First-principles data

amorphous indium zinc oxide with an atomic In:Zn ratio of 5:1, In atom (bonded to 6 O; 3.77 Å from the defect) at an O vacancy (charge 0; the missing O was bonded to 3 In; nearest metals In at 1.8 Å, In at 1.9 Å, In at 2.4 Å, Zn at 3.0 Å and In at 3.8 Å) | r2SCAN meta-GGA (remark: not checked against measurements; a learned potential made the glass; with the core hole its sign may differ) | initial-state In 1s binding-energy shift (relative to its element's mean in the defect-free film) -0.22 eV | initial-state In 1s binding-energy shift (relative to the same atom without the defect) -0.01 eV
monoclinic HfO2 (P21/c), In on Hf's site next to Zr on Hf's site, charge 0, spin 1/2, about C1 symmetry, nucleus: Zr with 7 O at 2.02 to 2.27 Å, part of the defect, 3.87 Å from the atom with the most spin | PBEsol on HSE06 geometries (remark: the isotropic part is numerically unsure by about 3 MHz; the isotropic part lacks core polarization) | isotropic ⁹¹Zr hyperfine coupling a 0.46 MHz
La-decorated O vacancy (2 adjacent Hf replaced with 2 La) in the vicinity of the a-HfO2-on-a-SiO2 interface, 2.7 Å deep in a-HfO2, measured from interface 1 | HSE06 hybrid DFT (remark: one site in one model; this method missed its lab check) | isotropic Hf-177 hyperfine coupling of the atom with the most spin (charge state -1) 96.6 MHz
monoclinic (P21/c) HfO2 with Ca on 3.12% of the cation sites, compensating vacancies on 1.56% of the O sites and uncompensated vacancies on 3.12% of the O sites, stress-free, one quasi-random Hf31CaO61 cell | DFT (PBEsol) (remark: not checked against measurements; a structure wasn't relaxed in its final electronic state) | shortest edge of the pseudocubic cell 5.099 Å | middle edge of the pseudocubic cell 5.172 Å | longest edge of the pseudocubic cell 5.270 Å
a single Ru adatom at a B step (with a triangular microfacet) of Au(111) | transition-state theory on RPBE with r²SCAN+rVV10's prefactor (remark: the same calculation in r2SCAN+rVV10 missed its lab check on barriers; a lower site may have been missed; the adatom is metastable, as it's lower once it enters or rearranges the surface; only a scale, as the barrier is under 3 kT) | rate per path of hopping on the terrace (400 °C) 1.8e+11 s⁻¹
amorphous In-Ga-Zn oxide (In:Ga:Zn = 4:2:3), In atom (neighbours O at 2.17, 2.18, 2.21, 2.21, 2.29 and 2.30 Å; nearest metal Zn at 3.02 Å; 7.31 Å from the defect) at an O vacancy holding one H (charge 0; as H on metal; the missing O was bonded to 3 In; nearest metals In at 2.1 Å, In at 2.2 Å, In at 2.3 Å, Ga at 3.0 Å and Zn at 3.4 Å) | HSE06 on r²SCAN geometries (remark: not checked against measurements; a learned potential made the glass; it may ionize in a larger cell; this method's Ga and In couplings were 30 to 70% too small in two measured radicals; the isotropic part lacks core polarization; this form is never the stable one in HSE06) | isotropic ¹¹⁵In hyperfine coupling 88.0 MHz | principal ¹¹⁵In hyperfine value (smallest in size) 87.0 MHz | principal ¹¹⁵In hyperfine value (middle in size) 87.0 MHz | principal ¹¹⁵In hyperfine value (largest in size) 90.0 MHz
4H-SiC (P63mc) with Mg on 6.25% of the C sites (3.0×10²¹ cm⁻³), periodic array of neutral dopants, site beside 4 Si (quasi-cubic), at the undoped r2SCAN lattice, site symmetry 1, no spin-orbit coupling | r2SCAN meta-GGA (remark: not checked against measurements; the structure may be peculiar to so small a cell; another form is close in energy, and other methods may prefer it; the conduction band edge is ill-defined) | shift on doping of the lowest level into which the conduction band edge splits -0.536 eV | spectral weight of the lowest level into which the conduction band edge splits 8 % | shift on doping of the second-lowest level into which the conduction band edge splits -0.151 eV | spectral weight of the second-lowest level into which the conduction band edge splits 23 % | shift on doping of the third-lowest level into which the conduction band edge splits -0.058 eV | spectral weight of the third-lowest level into which the conduction band edge splits 13 %
SiO2(101) (α-cristobalite, 4.9 single silanols/nm²), reaction O-GaEt2* + H → O-GaEt(CH2CH2)* + H2 (hydrogen abstraction by a radical; following O-H* + GaEt3 → O-GaEt2* + C2H6; the grafted Ga is bonded to one O and one OH of the surface), in-plane supercell area of 1.63 nm² | RPBE//r²SCAN+rVV10 (remark: not checked against measurements; no other adsorption site was searched) | adsorption energy before reaction (negative if bound) 0.09 eV
bilayer of boron phosphide on WSSe (S-W-Se from the bottom) in AbA Ca stacking, stacking order: bottom → top, anions: uppercase, in-plane lattices: strained to match | HSE06-D3(BJ) on r²SCAN+rVV10 geometries (remark: not checked against measurements; sensitive to the layer spacing, which this method didn't relax) | energy relative to AbA Bc stacking 61.30 meV per unit cell
zinc-blende GaP (F-43m), Sb on Ga's site, in its lowest form at each charge | HSE06 hybrid DFT (remark: not checked against measurements) | transition level above valence band (+2/+1) 1.06 eV | pressure coefficient of the transition level's height above the valence band (+2/+1) 13 meV/GPa | pressure coefficient of the transition level's depth below the conduction band (+2/+1) -33 meV/GPa
first transition state in the aqueous oxidation of the Si-Ge bond of Si(OH)-Ge at a corner of a ten-atom cage cut from silicon and capped with H, as on a (111) face, with Si elsewhere (a cluster model of SiGe) by HO2⁻, 3 further explicit waters, etchant at 1 mol/L, multistep oxidation; at this point: Si-O forms | ωB97M-V/SMD//B3LYP-D4 | Si-Ge Wiberg bond order (bond to the leaving group) 0.88 | intrinsic atomic orbital charge on the central Si 0.63 e | intrinsic atomic orbital charge on the leaving Ge 0.01 e | Si-O Wiberg bond order (forming bond) 0.11
InGaZnO4 in the amorphous state, Ga atom (with a share of the trapped electrons; neighbours O at 1.85, 1.87 and 1.91 Å; nearest metal In at 2.68 Å; 3.06 Å from the defect) at an O vacancy holding one H (charge -1; as H on metal; the missing O was bonded to 1 In, 2 Ga and 1 Zn; nearest metals Zn at 1.9 Å, Ga at 1.9 Å, In at 2.5 Å, Ga at 2.9 Å and Ga at 3.1 Å) | r2SCAN meta-GGA (remark: such values missed their lab check; a learned potential made the glass; it may ionize in a larger cell; metals trap two of the electrons, and in HSE06 such forms are almost never as stable as charge +1; includes a lasting rearrangement of the glass; the sign means little, as η is near 1) | quadrupole coupling C_Q of ⁷¹Ga 16.5 MHz | field-gradient asymmetry η 0.81
MgF2 (P4_2/mnm, no. 136), rutile-type, tension parallel to [001] (other stress components fully relaxed) | r2SCAN meta-GGA (remark: on a k-mesh that may miss the band edges) | theoretical band gap (at 12.5% tensile strain) 7.48 eV | theoretical band gap (at 15% tensile strain) 7.36 eV | theoretical band gap (at 17.5% tensile strain) 7.25 eV
AlN, potassium incorporated on the aluminum sublattice (KAl), N↑ − N↓ equivalent to 1 μB at q = -1 and 0 μB at q = -2 | HISS (remark: such values missed their lab check) | vertical emission energy if radiative (electron capture at charge -1) 2.95 eV | vertical photoionization energy (electron release from charge -2) 4.90 eV | vertical emission energy if radiative (hole capture at charge -2) 1.72 eV | vertical photoionization energy (hole release from charge -1) 3.67 eV
reaction of H3O⁺(aq) with the WO3 model cluster WO2(OH)-OWO2OH that hydrolyzes the W–O bond, extra explicit H2O: 2, etchant: 1 mol/L, reaction type: hydrolysis | LC-ωPBE-D3(BJ)/SMD//B3LYP-D4 (remark: this method missed its lab check; in ωB97M-V/SMD it lies below a neighboring minimum, so is no barrier from that side; includes the metal's uptake of water; the metal may hold too few waters; forms with a further bridge, which can be much lower, were left out) | Gibbs energy of the transition state relative to the separated reactants (W-O breaks, 25 °C) 19.6 kJ/mol
gas-phase ion-pair formation e⁻ + BMe3(PMe3) → BMe2(PMe3)⁺ + CH3⁻ + e⁻ | B2GP-PLYP-D3(BJ)//ωB97X-D3(BJ) (remark: not checked against measurements) | thermochemical threshold energy at 0 K 8.31 eV